Simulation summary

## monoclinic Fe(H2PO4)2·2H2O [P2_1/c, no. 14]
HSE06 results
sizes of the largest moments within atomic spheres (Fe): 3.52 μB

## tetragonal PaCrSi2O8 [I-4m2, no. 119]
HSE06 results
sizes of the largest moments within atomic spheres (Cr): 2.58 μB

## orthorhombic TiGaCs2S4 [Fddd, no. 70]
HSE06 results
sizes of the largest moments within atomic spheres (Ti): 0.74 μB

## tetragonal strontium cobalt vanadate [I4_1cd, no. 110]
HSE06 results
sizes of the largest moments within atomic spheres (Co): 2.60 μB

## triclinic Fe2AgBr6Cl2 [P-1, no. 2]
HSE06 results
sizes of the largest moments within atomic spheres (Fe): 3.82 μB
sizes of the largest moments within atomic spheres (Ag): 0.29 μB
sizes of the largest moments within atomic spheres (Cl): 0.19 μB
sizes of the largest moments within atomic spheres (Br): 0.14 μB

## monoclinic PdFeKO4 [P2/m, no. 10]
HSE06 results
sizes of the largest moments within atomic spheres (Fe): 4.07 μB
sizes of the largest moments within atomic spheres (O): 0.22 μB

## monoclinic Fe2AcYO6 [Cm, no. 8]
HSE06 results
sizes of the largest moments within atomic spheres (Fe): 3.96 μB

## monoclinic MoUO5 [C2/c, no. 15]
HSE06 results
sizes of the largest moments within atomic spheres (Mo): 0.97 μB
sizes of the largest moments within atomic spheres (U): 0.18 μB

## VIBr [P21/m]
HSE06 results
sizes of the largest moments within atomic spheres (V): 2.60 μB

## CuVF6 [P-1]
HSE06 results
sizes of the largest moments within atomic spheres (Cu): 0.84 μB
sizes of the largest moments within atomic spheres (V): 0.76 μB

## alpha-chromium tetrafluoride
HSE06 results
sizes of the largest moments within atomic spheres (Cr): 1.56 μB

## trigonal Tc2MnHgO8 [P-3m1, no. 164]
HSE06 results
sizes of the largest moments within atomic spheres (Mn): 4.17 μB

## trigonal NiTlCsBr6 [P312, no. 149]
HSE06 results
sizes of the largest moments within atomic spheres (Ni): 1.66 μB

## monoclinic CrK2RbF8 [P2/m, no. 10]
HSE06 results
sizes of the largest moments within atomic spheres (Cr): 1.63 μB
sizes of the largest moments within atomic spheres (F): 0.48 μB

## rhombohedral MnPbLi2F6 [R3, no. 146]
HSE06 results
sizes of the largest moments within atomic spheres (Mn): 4.28 μB

## monoclinic RhSc2Na2O6 [C2/m, no. 12]
HSE06 results
sizes of the largest moments within atomic spheres (Rh): 0.61 μB